1. Ge₃As₂Se₆ (space group R3̄m, no. 166): r2SCAN+rVV10 E above hull 112 meV per atom, crystal binding energy relative to isolated atoms 3.27 eV atom⁻¹, theoretical density 5.67 g/cm³
2. ZnMnFe₄O₈ (space group F4̄3m, no. 216): r2SCAN+U E above hull 0.0 meV per atom, theoretical density 5.12 g/cm³ [experimental value: Mn0.5Zn0.5Fe2O4 (alloy, spinel, Fd-3m): density = 5240.5 kg/m³ (powder, nanostructure, X-ray density, nanocrystalline, nominal composition, secondary Fe2O3 phase present, X-ray diffraction)]